Relaxed structures from a DFT study of interstitial H at the (-111) twin boundary in monoclinic HfO2

They can include metastable forms and reference structures, such as a clean host or a free molecule. Learned potentials proposed many of the starting structures, and made any amorphous part.

A periodic cell (HHf120O240, charge +1), relaxed in r2SCAN:
361
Lattice="10.2331 -6.5272 0 9.9524 6.5272 0 3.0351 1.2752 31.4417" pbc="T T T"
O 1.643 0.698 0.037
O 8.372 0.699 0.036
O 15.105 0.696 0.035
O 10.005 -2.746 0.268
O 6.504 3.783 0.267
O 13.231 3.781 0.265
Hf 9.943 -4.951 0.516
O 6.265 -0.585 0.466
O 12.997 -0.586 0.466
Hf 6.438 1.575 0.512
Hf 13.175 1.575 0.502
O 9.488 5.941 0.463
Hf 8.271 -1.395 0.726
Hf 15 -1.396 0.729
Hf 11.496 5.132 0.72
Hf 5.062 -2.086 1.116
Hf 11.79 -2.085 1.115
Hf 8.284 4.444 1.12
O 6.985 -2.953 1.238
O 13.711 -2.954 1.237
Hf 3.258 1.531 1.236
Hf 9.987 1.531 1.23
Hf 16.72 1.531 1.239
O 10.207 3.575 1.236
O 3.474 -0.63 1.576
O 10.203 -0.628 1.573
O 16.93 -0.629 1.579
O 11.507 -4.099 1.83
O 8 2.428 1.831
O 14.734 2.425 1.826
O 8.73 -4.921 2.149
O 5.223 1.611 2.144
O 11.956 1.601 2.129
O 7.999 -0.938 2.793
O 14.732 -0.949 2.8
O 11.221 5.597 2.785
O 5.221 -1.774 3.168
O 11.949 -1.77 3.168
O 8.44 4.754 3.173
O 3.021 1.322 3.415
O 9.755 1.323 3.41
O 16.483 1.324 3.42
Hf 3.208 -0.865 3.693
Hf 9.94 -0.86 3.692
Hf 16.664 -0.862 3.701
O 9.774 -2.898 3.825
O 6.271 3.623 3.835
O 13.004 3.623 3.815
Hf 11.727 -3.811 3.962
Hf 8.212 2.704 3.962
Hf 14.957 2.71 3.962
Hf 8.483 -4.457 4.139
Hf 11.73 2.045 4.101
Hf 4.972 2.062 4.127
O 10.43 -5.34 4.324
O 6.919 1.182 4.323
O 13.662 1.174 4.306
Hf 6.74 -0.854 4.39
Hf 13.471 -0.86 4.4
Hf 9.963 5.695 4.374
O 6.971 -3.041 4.713
O 13.692 -3.047 4.711
O 10.214 3.484 4.668
O 4.744 0.04 4.911
O 11.476 0.042 4.914
O 18.206 0.043 4.917
O 15.398 -0.765 5.312
O 8.666 -0.738 5.294
O 11.879 5.759 5.295
O 11.51 -3.36 5.964
O 8.041 3.168 5.977
O 14.747 3.155 5.965
O 8.707 -4.184 6.339
O 5.202 2.345 6.329
O 11.947 2.344 6.307
O 9.712 5.425 6.55
O 6.492 -1.079 6.554
O 13.215 -1.077 6.557
Hf 10.053 3.288 6.731
Hf 6.729 -3.28 6.856
Hf 13.437 -3.269 6.854
O 3.032 1.218 6.964
O 16.494 1.205 6.981
O 9.759 1.253 7.015
Hf 4.98 0.321 7.102
Hf 11.706 0.33 7.119
Hf 18.439 0.324 7.105
Hf 1.739 -0.327 7.294
Hf 8.461 -0.349 7.286
Hf 15.19 -0.335 7.308
O 3.687 -1.223 7.437
O 10.407 -1.22 7.424
Hf 10.216 -3.262 7.545
O 17.177 -1.257 7.473
Hf 6.662 3.253 7.503
Hf 13.461 3.267 7.546
O 10.453 -5.46 7.844
O 6.972 1.095 7.851
O 13.679 1.074 7.854
O 11.466 4.168 8.047
O 14.96 -2.351 8.06
O 8.235 -2.341 8.069
O 12.152 -3.172 8.438
O 15.387 3.358 8.44
H 8.863 2.202 8.484
O 8.733 3.168 8.468
O 4.784 0.768 9.095
O 11.499 0.757 9.123
O 18.235 0.763 9.109
O 1.949 -0.056 9.488
O 8.703 -0.014 9.49
O 15.427 -0.047 9.495
O 9.976 -3.488 9.694
O 13.202 3.045 9.692
O 6.514 3.075 9.662
Hf 20.15 0.841 10.004
Hf 6.703 0.859 10.027
Hf 13.422 0.851 10.01
O 9.705 5.311 10.028
O 6.524 -1.174 10.084
O 13.246 -1.183 10.074
Hf 8.467 -2.062 10.265
Hf 15.19 -2.066 10.264
Hf 11.68 4.449 10.257
Hf 11.945 -2.708 10.432
Hf 15.176 3.822 10.435
O 13.899 -3.625 10.573
O 10.394 2.901 10.609
O 17.13 2.904 10.584
Hf 8.425 3.825 10.56
Hf 3.497 0.859 10.688
Hf 16.964 0.867 10.704
Hf 10.223 0.862 10.753
O 10.416 -1.32 10.993
O 17.137 -1.318 11.011
O 13.64 5.202 10.983
O 11.725 -4.758 11.223
O 8.214 1.78 11.25
O 14.955 1.776 11.227
O 5.419 0.948 11.59
O 12.174 0.934 11.621
O 18.91 0.915 11.62
O 11.431 4.952 12.242
O 8.228 -1.631 12.259
O 14.935 -1.602 12.257
O 12.162 -2.431 12.571
O 8.65 4.104 12.6
O 15.396 4.104 12.569
O 3.233 0.627 12.818
O 16.703 0.634 12.829
O 9.963 0.629 12.865
O 6.441 2.959 13.146
O 9.961 -3.58 13.172
Hf 10.18 -1.531 13.172
Hf 16.886 -1.524 13.18
O 13.198 2.96 13.164
Hf 13.401 4.996 13.159
Hf 11.884 -4.449 13.267
Hf 15.118 2.083 13.273
Hf 8.369 2.096 13.424
Hf 5.162 1.387 13.648
Hf 11.912 1.4 13.667
Hf 18.627 1.403 13.686
O 7.126 0.538 13.836
Hf 6.998 -1.568 13.878
Hf 13.72 -1.577 13.886
O 13.921 0.59 13.935
Hf 10.231 4.955 13.888
O 20.632 0.596 13.974
O 13.653 -3.783 14.137
O 10.266 2.79 14.076
O 16.892 2.74 14.15
O 5.043 -0.709 14.369
O 11.811 -0.697 14.366
O 18.518 -0.716 14.401
O 8.909 -1.305 14.729
O 15.634 -1.313 14.729
O 12.119 5.191 14.738
O 5.32 2.209 15.511
O 12.076 2.213 15.54
O 18.792 2.232 15.545
O 8.112 2.778 15.464
O 11.587 -3.254 15.758
O 14.811 3.255 15.769
O 6.958 -1.918 16.07
O 13.696 -1.938 16.077
O 10.088 4.587 16.074
O 3.521 0.352 16.213
O 10.269 0.355 16.198
O 16.981 0.399 16.196
Hf 10.143 2.406 16.328
Hf 13.621 -4.091 16.356
Hf 16.834 2.47 16.37
Hf 4.997 -1.135 16.525
Hf 11.747 -1.127 16.532
Hf 18.496 -0.966 16.579
Hf 8.436 -0.525 16.747
Hf 15.166 -0.542 16.735
Hf 11.66 5.988 16.742
O 6.447 0.323 16.931
O 13.191 0.319 16.93
Hf 10.164 -4.078 17.027
O 19.903 0.373 17.008
Hf 6.666 2.36 16.977
Hf 13.386 2.389 17.033
O 16.682 -1.972 17.243
O 9.879 -1.935 17.325
O 13.09 4.576 17.316
O 12.069 -5.014 17.543
O 8.587 1.526 17.586
O 15.296 1.507 17.558
O 4.636 2.53 17.932
O 11.35 2.525 17.952
O 18.07 2.565 17.959
O 12.084 -1.698 18.497
O 8.59 4.829 18.495
O 15.304 4.822 18.492
O 14.903 -0.873 18.845
O 8.148 -0.837 18.875
O 11.373 5.684 18.869
O 10.349 -3.919 19.18
O 6.842 2.597 19.157
O 13.576 2.598 19.183
Hf 16.867 -1.765 19.431
Hf 10.125 -1.733 19.466
O 3.601 0.308 19.495
O 10.332 0.309 19.514
O 17.07 0.302 19.472
Hf 13.35 4.787 19.456
Hf 11.865 -5.34 19.695
Hf 8.361 1.194 19.702
Hf 15.101 1.18 19.695
Hf 4.874 1.865 19.881
Hf 11.601 1.866 19.891
Hf 18.329 1.867 19.89
O 13.147 -3.795 20.078
Hf 6.63 -1.757 20.107
Hf 13.366 -1.761 20.105
O 9.642 2.736 20.105
O 16.365 2.728 20.097
Hf 9.859 4.77 20.113
O 6.392 0.428 20.421
O 13.132 0.417 20.41
O 19.85 0.428 20.42
O 8.607 -2.636 20.658
O 15.343 -2.643 20.65
O 11.835 3.891 20.657
O 11.427 -1.817 21.017
O 18.143 -1.815 21.008
O 14.645 4.718 21.015
O 8.578 0.694 21.685
O 15.314 0.689 21.675
O 11.803 7.228 21.676
O 4.646 1.56 22.051
O 11.381 1.557 22.055
O 18.103 1.56 22.052
O 6.865 -1.545 22.268
O 13.599 -1.548 22.265
O 10.088 4.983 22.268
Hf 6.632 0.643 22.574
Hf 13.364 0.639 22.57
Hf 20.088 0.645 22.573
O 6.827 2.685 22.649
O 13.557 2.684 22.65
O 10.329 -3.841 22.653
Hf 15.106 -2.951 22.838
Hf 8.375 -2.948 22.841
Hf 11.601 3.576 22.84
Hf 11.63 -2.3 23.007
Hf 8.122 4.228 23.003
Hf 14.852 4.227 23.005
O 9.673 -1.406 23.189
O 16.402 -1.408 23.188
O 12.896 5.121 23.185
Hf 3.14 0.636 23.267
Hf 9.868 0.636 23.27
Hf 16.598 0.635 23.269
O 13.137 -3.704 23.572
O 9.633 2.824 23.571
O 16.361 2.823 23.572
O 5.122 -0.279 23.785
O 11.855 -0.282 23.784
O 18.579 -0.279 23.783
O 7.919 0.582 24.162
O 14.649 0.579 24.157
O 21.377 0.58 24.158
O 15.311 -3.435 24.826
O 11.806 3.094 24.826
O 18.534 3.094 24.828
O 11.393 -2.609 25.185
O 7.888 3.919 25.182
O 14.616 3.919 25.183
O 3.376 0.854 25.418
O 10.106 0.854 25.419
O 16.833 0.854 25.419
Hf 13.372 -3.49 25.737
O 6.858 -1.452 25.748
O 13.587 -1.453 25.748
Hf 9.866 3.037 25.736
Hf 16.595 3.037 25.737
O 10.082 5.075 25.748
Hf 11.627 -0.586 25.955
Hf 18.355 -0.586 25.955
Hf 14.851 5.942 25.954
Hf 8.135 0.094 26.145
Hf 14.864 0.093 26.144
Hf 11.359 6.621 26.144
O 6.166 0.973 26.339
O 12.896 0.973 26.336
O 19.623 0.973 26.337
Hf 9.877 -3.505 26.393
Hf 6.372 3.023 26.392
Hf 13.1 3.022 26.392
O 9.653 -1.319 26.667
O 16.382 -1.319 26.667
O 12.876 5.208 26.665
O 11.85 -4.402 26.971
O 8.345 2.126 26.97
O 15.074 2.125 26.969
O 14.644 -3.547 27.349
O 11.139 2.979 27.347
O 17.869 2.98 27.348
O 11.875 -1.259 27.891
O 18.604 -1.259 27.891
O 15.099 5.267 27.89
O 7.925 -0.226 28.286
O 14.654 -0.227 28.285
O 11.15 6.301 28.285
O 10.116 -3.297 28.53
O 6.61 3.23 28.531
O 13.339 3.229 28.527
Hf 9.837 -1.115 28.826
Hf 16.566 -1.115 28.828
Hf 13.06 5.411 28.824
O 3.319 0.952 28.911
O 10.045 0.953 28.911
O 16.776 0.952 28.911
Hf 8.054 1.815 29.104
Hf 14.783 1.814 29.101
Hf 21.514 1.815 29.104
Hf 4.752 2.403 29.317
Hf 11.481 2.404 29.315
Hf 18.212 2.402 29.315
Hf 13.103 -1.158 29.485
Hf 9.6 5.369 29.484
Hf 16.328 5.369 29.482
O 6.225 0.914 29.641
O 12.953 0.914 29.638
O 19.685 0.914 29.639
O 13.035 -3.317 29.773
O 9.529 3.21 29.773
O 16.261 3.209 29.77
O 8.403 -1.949 30.106
O 15.132 -1.946 30.109
O 11.627 4.574 30.102
O 11.157 -0.954 30.313
O 17.887 -0.954 30.314
O 14.381 5.571 30.311
O 7.564 2.598 31.119
O 14.294 2.597 31.113
O 21.022 2.599 31.12

A periodic cell (HHf120O240, charge +1), relaxed in r2SCAN:
361
Lattice="10.2331 -6.5272 0 9.9524 6.5272 0 3.0351 1.2752 31.4417" pbc="T T T"
O 6.115 -0.467 0.091
O 12.88 -0.453 0.082
O 9.361 6.077 0.057
O 4.268 2.617 0.32
O 10.984 2.628 0.307
O 7.659 -3.948 0.378
O 4.006 -1.753 0.518
O 17.481 -1.758 0.484
O 10.799 -1.704 0.627
Hf 4.196 0.412 0.576
Hf 10.927 0.4 0.583
Hf 17.66 0.415 0.582
Hf 6.017 -2.562 0.803
Hf 12.761 -2.549 0.819
Hf 9.252 3.96 0.779
Hf 9.553 -3.27 1.059
Hf 6.043 3.282 1.184
Hf 12.76 3.283 1.184
O 11.492 -4.121 1.312
Hf 1.02 0.37 1.302
Hf 7.743 0.361 1.293
Hf 14.477 0.369 1.292
O 7.963 2.41 1.275
O 14.679 2.406 1.289
O 7.969 -1.796 1.601
O 14.695 -1.79 1.63
O 11.178 4.735 1.629
O 9.277 -5.264 1.858
O 5.765 1.264 1.883
O 12.483 1.261 1.882
O 2.988 0.433 2.201
O 16.437 0.42 2.197
O 9.7 0.476 2.195
O 5.764 -2.104 2.84
O 8.978 4.423 2.833
O 12.51 -2.104 2.865
O 9.711 -2.941 3.218
O 6.208 3.592 3.224
O 12.931 3.59 3.225
O 0.785 0.161 3.466
O 7.514 0.152 3.46
O 14.243 0.16 3.464
Hf 7.723 -2.036 3.727
Hf 10.922 4.504 3.75
Hf 14.431 -2.026 3.761
O 7.531 -4.069 3.862
O 4.04 2.458 3.873
O 10.762 2.466 3.88
Hf 9.491 -4.963 3.998
Hf 5.988 1.54 4.021
Hf 12.709 1.541 4.02
Hf 2.747 0.901 4.188
Hf 9.468 0.904 4.188
Hf 16.201 0.901 4.186
Hf 4.511 -2.02 4.445
Hf 11.219 -2.024 4.436
O 4.692 0.013 4.378
O 11.412 0.013 4.364
O 18.145 0.02 4.357
Hf 7.727 4.518 4.444
O 11.469 -4.209 4.755
O 7.955 2.316 4.759
O 14.683 2.316 4.761
O 9.235 -1.119 4.963
O 15.968 -1.122 4.97
O 12.463 5.404 4.962
O 6.438 -1.926 5.339
O 9.648 4.613 5.342
O 13.158 -1.921 5.354
O 9.285 -4.526 6.001
O 5.78 2.004 6.017
O 12.507 1.993 6.017
O 2.978 1.18 6.383
O 9.702 1.183 6.387
O 16.43 1.18 6.382
O 10.981 -2.245 6.595
O 7.48 4.283 6.6
O 14.211 4.284 6.596
Hf 11.233 -4.436 6.883
Hf 7.72 2.094 6.901
Hf 14.447 2.09 6.898
O 7.528 0.058 7.022
O 14.258 0.058 7.033
O 10.756 6.584 7.023
Hf 2.75 -0.838 7.142
Hf 9.477 -0.836 7.141
Hf 16.204 -0.837 7.149
Hf 6.236 -1.497 7.328
Hf 12.959 -1.498 7.339
Hf 9.456 5.032 7.338
O 8.18 -2.388 7.486
O 14.908 -2.387 7.491
O 11.401 4.138 7.476
Hf 4.486 2.104 7.589
Hf 11.21 2.104 7.588
Hf 17.941 2.102 7.573
O 4.724 -0.09 7.903
O 11.451 -0.091 7.904
O 18.177 -0.09 7.902
O 12.731 -3.51 8.119
O 9.225 3.019 8.124
O 15.952 3.018 8.117
O 9.933 -4.343 8.463
O 6.426 2.192 8.491
O 13.15 2.204 8.488
O 2.558 -0.431 9.157
O 9.281 -0.409 9.155
O 16.008 -0.421 9.164
O 6.465 -1.207 9.548
O 9.693 5.318 9.541
O 13.195 -1.203 9.552
O 4.244 1.88 9.744
O 10.971 1.876 9.743
O 17.704 1.873 9.731
Hf 4.478 -0.314 10.044
Hf 11.204 -0.313 10.045
Hf 17.929 -0.313 10.044
O 11.021 -2.348 10.125
O 7.512 4.184 10.14
O 14.243 4.181 10.15
Hf 12.971 -3.23 10.3
Hf 9.461 3.298 10.3
Hf 16.181 3.288 10.286
Hf 9.749 -3.896 10.423
Hf 6.215 2.659 10.47
Hf 12.942 2.65 10.464
O 11.678 -4.8 10.61
O 8.166 1.74 10.637
O 14.887 1.735 10.623
Hf 8.011 -0.289 10.732
Hf 14.741 -0.304 10.749
Hf 11.245 6.212 10.738
O 8.21 -2.499 10.994
O 14.916 -2.489 11.045
O 11.411 4.03 11.042
O 5.997 0.613 11.273
O 12.721 0.614 11.283
O 19.46 0.602 11.264
O 3.223 -0.223 11.671
O 9.942 -0.233 11.665
O 16.676 -0.209 11.673
O 12.719 -2.797 12.315
O 9.209 3.747 12.312
O 15.972 3.708 12.317
O 9.959 -3.606 12.591
O 6.424 2.935 12.628
O 13.166 2.946 12.635
O 7.739 -0.563 12.871
O 14.467 -0.538 12.883
O 10.967 5.986 12.872
Hf 8.054 -2.742 13.068
Hf 14.68 -2.702 13.211
O 4.236 1.775 13.247
O 10.963 1.781 13.231
O 17.709 1.786 13.239
Hf 11.16 3.826 13.211
Hf 6.15 0.909 13.297
Hf 12.881 0.906 13.311
Hf 19.62 0.887 13.289
Hf 2.934 0.228 13.732
Hf 9.666 0.227 13.721
Hf 16.396 0.225 13.733
Hf 11.512 -2.741 13.944
Hf 7.99 3.785 13.935
Hf 14.687 3.787 13.901
O 4.971 -0.608 13.995
O 11.672 -0.579 13.999
O 18.406 -0.578 13.996
O 11.405 -4.957 14.207
O 7.906 1.573 14.19
O 14.644 1.589 14.196
O 9.555 -1.878 14.402
O 16.291 -1.855 14.421
O 12.784 4.675 14.414
O 6.793 -2.469 14.76
O 13.406 -2.489 14.782
O 9.898 4.034 14.78
H 7.249 -1.608 14.98
O 3.077 1.061 15.595
O 9.785 1.057 15.589
O 16.537 1.099 15.585
O 12.569 2.112 15.848
O 5.827 2.095 15.854
O 19.289 2.125 15.885
O 11.438 -3.091 16.134
O 7.927 3.434 16.128
O 14.69 3.482 16.082
O 7.893 -0.805 16.174
O 14.733 -0.782 16.256
O 11.225 5.724 16.265
Hf 11.354 -5.253 16.43
Hf 7.835 1.289 16.413
Hf 14.583 1.28 16.417
Hf 9.478 -2.312 16.597
Hf 16.203 -2.284 16.59
Hf 12.682 4.234 16.583
Hf 12.9 -1.69 16.801
Hf 9.39 4.833 16.8
Hf 6.089 -1.679 16.96
O 4.149 -0.826 17.047
O 10.898 -0.839 16.981
O 17.636 -0.827 16.984
Hf 11.109 1.231 17.079
Hf 17.84 1.243 17.092
Hf 4.376 1.254 17.097
O 14.339 -3.099 17.384
O 10.827 3.413 17.379
O 17.554 3.444 17.406
O 13.021 0.342 17.611
O 19.756 0.339 17.619
O 6.289 0.351 17.655
O 12.58 -5.139 18.019
O 9.065 1.348 18.006
O 15.801 1.396 18.013
O 9.817 -2.848 18.565
O 6.309 3.678 18.561
O 13.041 3.667 18.555
O 12.606 -1.997 18.937
O 9.101 4.526 18.934
O 15.814 4.537 18.98
O 11.293 1.438 19.232
O 18.027 1.443 19.245
O 4.564 1.453 19.256
Hf 7.865 -2.9 19.54
Hf 14.581 -2.889 19.524
Hf 11.074 3.629 19.513
O 8.043 -0.847 19.573
O 14.786 -0.841 19.561
O 11.283 5.677 19.571
Hf 12.814 0.028 19.764
Hf 19.548 0.028 19.768
Hf 6.083 0.059 19.809
Hf 2.595 0.711 19.966
Hf 9.325 0.707 19.959
Hf 16.053 0.713 19.961
Hf 11.095 -2.912 20.182
O 7.365 1.586 20.174
O 14.09 1.575 20.161
O 20.821 1.578 20.157
Hf 7.581 3.626 20.177
Hf 14.289 3.607 20.198
O 10.844 -0.73 20.487
O 17.576 -0.728 20.488
O 14.067 5.804 20.504
O 13.061 -3.789 20.727
O 9.56 2.732 20.715
O 16.284 2.735 20.725
O 9.155 -2.97 21.087
O 15.874 -2.959 21.085
O 12.364 3.552 21.082
O 13.034 -0.465 21.74
O 19.761 -0.46 21.748
O 6.303 -0.458 21.766
O 9.097 0.404 22.121
O 15.831 0.405 22.118
O 12.322 6.934 22.127
O 11.321 -2.7 22.341
O 7.818 3.829 22.335
O 14.539 3.826 22.344
Hf 11.086 -0.513 22.645
Hf 17.815 -0.511 22.647
O 4.552 1.534 22.711
O 11.279 1.53 22.712
O 18.01 1.532 22.717
Hf 14.304 6.019 22.657
Hf 12.832 -4.104 22.916
Hf 9.323 2.421 22.906
Hf 16.055 2.422 22.913
Hf 9.356 -3.455 23.083
Hf 5.849 3.075 23.078
Hf 12.575 3.068 23.082
O 14.126 -2.562 23.262
Hf 14.322 -0.52 23.337
O 10.62 3.963 23.255
O 17.348 3.967 23.26
Hf 10.816 6.005 23.341
Hf 7.594 -0.516 23.353
O 7.355 1.67 23.641
O 14.088 1.664 23.638
O 20.817 1.666 23.641
O 9.573 -1.433 23.853
O 16.307 -1.434 23.853
O 12.797 5.091 23.856
O 5.64 -0.561 24.24
O 12.376 -0.569 24.22
O 19.102 -0.574 24.231
O 13.048 -4.601 24.898
O 9.528 1.93 24.886
O 16.264 1.923 24.89
O 12.346 2.757 25.244
O 19.071 2.758 25.248
O 5.611 2.764 25.253
O 7.824 -0.298 25.5
O 14.562 -0.31 25.485
O 11.056 6.219 25.488
O 11.315 -2.616 25.792
Hf 7.589 1.882 25.81
Hf 14.326 1.876 25.807
Hf 21.051 1.876 25.804
O 7.809 3.916 25.818
O 14.542 3.919 25.801
Hf 9.357 -1.748 26.027
Hf 16.081 -1.746 26.033
Hf 12.579 4.78 26.026
Hf 12.596 -1.076 26.211
Hf 19.324 -1.069 26.22
Hf 15.808 5.465 26.224
O 10.623 -0.19 26.393
O 17.353 -0.19 26.413
Hf 10.831 1.85 26.445
O 13.836 6.343 26.439
Hf 4.091 1.882 26.481
Hf 17.56 1.858 26.456
O 14.113 -2.481 26.746
O 10.606 4.036 26.723
O 17.332 4.046 26.723
O 12.806 0.958 27.027
O 19.535 0.963 27.034
O 6.052 0.992 27.059
O 12.368 -4.707 27.41
O 8.873 1.82 27.406
O 15.605 1.825 27.41
O 12.841 4.071 27.942
O 9.61 -2.418 27.951
O 16.325 -2.423 27.966
O 12.369 -1.409 28.316
O 15.613 5.135 28.347
O 8.889 5.131 28.359
O 11.075 2.05 28.579
O 17.818 2.065 28.588
O 4.275 2.085 28.661
Hf 14.288 -2.247 28.934
Hf 10.792 4.194 28.882
Hf 17.525 4.252 28.878
O 11.008 6.27 28.89
O 7.766 -0.204 28.966
O 14.509 -0.209 28.963
Hf 12.518 0.641 29.165
Hf 5.788 0.659 29.183
Hf 19.25 0.658 29.174
Hf 22.649 1.08 29.333
Hf 9.209 1.238 29.378
Hf 15.961 1.244 29.383
Hf 14.076 4.167 29.539
Hf 10.819 -2.295 29.584
Hf 17.568 -2.324 29.552
O 10.685 -0.242 29.698
O 17.435 -0.24 29.685
O 13.927 6.239 29.705
O 14 2.031 29.83
O 7.261 2.051 29.825
O 20.826 2.055 29.828
O 9.368 3.373 30.145
O 16.099 3.386 30.134
O 12.847 -2.67 30.435
O 8.884 -2.098 30.362
O 15.639 -2.093 30.387
O 12.119 4.405 30.353
O 5.318 1.428 31.176
O 12.051 1.409 31.169
O 18.796 1.449 31.153
